1. NiMo2O6 (P42/mnm): r2SCAN net magnetic moment μ 0.22 Bohr magnetons per atom
2. Ti6TlSb (Pm-3): r2SCAN (remark: the magnetic order is undecided) net magnetic moment μ 0.84 Bohr magnetons per atom